Within rev-vdW-DF2, Sn2TiTe3Se3 (P1) is found to have a mean distance from Te to its 3 nearest neighbours of 2.949 Å.

Within r²SCAN, a N substitutional on C (next to 2 Hf, 1 Mo and 3 Zr) in HfZr2MoC4 (P-1) (substituted fraction x = 1/16) is found to have a density of states within about 0.4 eV of the Fermi level of 0.315 states/eV per atom.

Within EAM (force field), Co3PtPd2 (C2/m) is found to have a volume of 13 Å³/atom.

TiCr2MnO8 (Cm) was studied in r²SCAN, where its volume equals 11 Å³/atom.

Within HSEsol, Ru2Ta2C3 (P-1) is found to have a calculated band gap of 0.0 eV.

Ta2Se (P4/nmm) was studied in SCAN+rVV10, where its density of states within about 0.4 eV of the Fermi level equals 0.547 states/eV per atom.

Within GGA-PBEsol, Sc4RhNi2 (R-3m) (remark: without LO-TO splitting) is found to have a highest zone-center phonon of 265 cm-1.

Within DFT-LDA, a neutral N vacancy in Ti4SbN2S (P-6m2) (32 atoms/cell) is found to have a density of states within about 0.4 eV of the Fermi level of 0.592 states/eV per atom.

Ta2NbRu3 (P4/mmm) was studied in PET-MAD-S 1.6 (machine-learned potential), where its elastic constant C44 equals 38.70 GPa, its Poisson's ratio (Hill average) equals 0.385, its longitudinal speed of sound in a polycrystal equals 4.432 km/s, its transverse speed of sound in a polycrystal equals 1.917 km/s and its elastic Debye temperature equals 256.5 K.

A Na substitutional on Ca in CaCuBN (P4/nmm) (substituted fraction x = 1/8) was studied in SevenNet-0 (machine-learned potential) (remark: doubtful: it relaxed to a cell whose proportions differ from the given one's by over 8%), where its substitution energy equals 1.9 eV.

Within r²SCAN, a Pt substitutional on Ni in RhNiCu2Al4 (C2) (substituted fraction x = 1/4) is found to have a substitution energy of -0.7 eV.

GaAlTe3 (Cc) was studied in HSE, where its electron effective mass equals 0.23 m_e.

Ba2GeBi2(010) surface (C2/m) (d_slab = 9.2 Å) was studied in r²SCAN, where its ionization potential equals 3.3 eV.

A neutral Co vacancy (next to 6 Al and 6 Co) in Co2AgAl2 (R3m) (35-atom cell) was studied in r2SCAN+rVV10, where its density of states within about 0.4 eV of the Fermi level equals 0.535 states/eV per atom, its spin polarisation near the Fermi level equals -35.97 %, its net spin moment of the cell equals 16.69 μB and its largest spin moment on one atom equals 1.671 μB.

Within HSE, a (11-20) film of Ca2Mg2Cu (about 8 Å thick (on the ordered crystal's own axes), with Li for the outermost Ca) is found to have a work function of 3.4 eV.

CoPtNi5 (R3m) was studied in EAM (force field), where its elastic constant C44 equals 62.23 GPa, its Poisson's ratio (Hill average) equals 0.329, its longitudinal speed of sound in a polycrystal equals 4.896 km/s, its transverse speed of sound in a polycrystal equals 2.470 km/s and its elastic Debye temperature equals 365.6 K.

BaMnFeP2 (I-4m2) was studied in GGA-PBEsol, where its volume equals 17 Å³/atom.

A neutral Pt vacancy (site 1 of 4) in TaPt9Ga2 (P4/mmm) (vs. pure elements, 24 atoms/cell) was studied in HSE (remark: doubtful: it includes the strain energy of another functional's geometry), where its formation energy equals 2.2 eV.

Ca3FeN3(001) surface (Cmcm) (d_slab = 9.9 Å) was studied in r²SCAN, where its ionization potential equals 3.0 eV.

A slab cut parallel to the (101) plane of Ti3RuZn2 (parent-cubic {310} orientation, with a thickness of about 9 Å) was studied in BEEF-vdW, where its calculated band gap equals 0.0 eV.

Within HSEsol, a Co substitutional on Ti in HfGa2-type TiAl2 (substituted fraction x = 1/8) is found to have a density of states within about 0.4 eV of the Fermi level of 0.319 states/eV per atom, a spin polarisation near the Fermi level of -1.61 %, a net spin moment of the cell of 2.114 μB and a largest spin moment on one atom of 1.903 μB.

Within GGA-PBEsol, ruthenia(110) surface (C2/m) (d_slab = 9.0 Å) is found to have a surface energy of 1.8 J/m2.

LaPtSn2 (P2_1/m) was studied in r²SCAN, where its density of states within about 0.4 eV of the Fermi level equals 0.356 states/eV per atom.

W3VS5Se3 (P3m1) was studied in rVV10, where its lattice constant a equals 3.264 Å and its lattice constant c equals 25.31 Å.